First-principles data

GGA-PBEsol gives a neutral Cr vacancy in O3-type NaCrS2 (space group R-3m) (28-atom cell) a cell spin magnetic moment of 15 μ_B and a maximum local spin moment of 2.445 μ_B.
HSE03 predicts that a (100) slab of yttrium niobate (space group P21) (5.1 Å thin film) has an IP of 7.68 eV.
GGA-PBE predicts that InAl3O6 (space group R3) has a length of lattice vector a of 5.004 Å and a lattice parameter c of 13.46 Å.
AM05 predicts that RuNiGe2 (space group P21) has a calculated VBM–CBM gap of 0.00 eV.
rSCAN predicts that a neutral Pb vacancy (site 2 of 2) in MgPb3I8 (space group P2/m) (24-atom cell) has a calculated largest energy gap near the Fermi level of 2.936 eV and a calculated highest occupied to lowest unoccupied eigenvalue gap of 0.000 eV.
r²SCAN gives In3AlGaN5 (space group Cm) a calculated VBM–CBM gap of 0.81 eV.
WC gives a (010) slab of InSn (space group C2/m) (8.5 Å thin film) (remark: doubtful: it includes the strain energy of another functional's geometry) a surface energy per unit area of 0.53 J/m^2.
PBE+D3(BJ) predicts that a (001) slab of Sr2CuO4 (space group I4/mmm) (12.4 Å thin film) has a work function Φ of 3.73 eV.
GGA-PBE predicts that a (001) slab of villiaumite (sodium fluoride) (7.0 Å thin film) has an EA of 1.21 eV.
rSCAN predicts that Ga2AlAs2Sb (space group P3m1) (remark: doubtful: it includes the strain energy of another functional's geometry) has an enthalpy of formation of -0.40 eV/atom.
GFN1-xTB (tight binding) predicts that NbMo3S7Se (space group P3m1) (remark: doubtful: it relaxed to a cell whose proportions differ from the given one's by over 8%) has a density of electronic states g(E) within roughly 0.4 eV on either side of the Fermi level of 0.270 states/eV per atom.
PW91 gives a (010) slab of MgCdZn2O4 (space group Amm2) (12.0 Å thin film) (remark: doubtful: it includes the strain energy of another functional's geometry) a surface energy per unit area of 2.36 J/m^2.
r²SCAN predicts that ordered ZnS0.8Te0.2 (space group I-4m2) has a V/N of 21.2 Å3/atom.
r²SCAN predicts that PtPdSi (space group F-43m) has a length of lattice vector a of 5.692 Å.
r²SCAN gives a (11-20) slab of Al2GaP2As (space group P3m1) (3.9 Å thin film) a calculated smallest valence-to-conduction band gap at the same k-point of 2.539 eV.
GGA-PBE gives a (100) slab of Si2CGe (space group Pmn21) (5.1 Å thin film) a work function Φ of 4.93 eV.